First-principles data

Task: estimate the DFT (r2SCAN) result for Zn4Si2O7(OH)2·H2O [Imm2].
Answer: frequency of the strongest IR mode 929 1/cm, integrated IR intensity (strongest peak) 1512 km/mol, total IR intensity 10704 km/mol and max. polar LO freq. 3727 1/cm

Task: estimate the DFT (r2SCAN) result for Ba7Cl2F12 [P-6] (remark: signs depend on the cell's orientation).
Answer: SHG tensor component d11 0.14 pm/V and SHG tensor component d22 0.08 pm/V

Q: What does r²SCAN+rVV10 give for Ge5As2Te8 [P-3m1]?
A: The elastic bulk modulus is 42 GPa.

Task: estimate the r²SCAN and r²SCAN+rVV10 result for CdAlSbSe [R3m].
Answer: ε_inf 8.15, ε_ion 2.65, refractive index (RI) 2.86, optical anisotropy Δn 0.016, normal-incidence reflectance below the band gap 0.232 and αe 19.3 Å³ per formula unit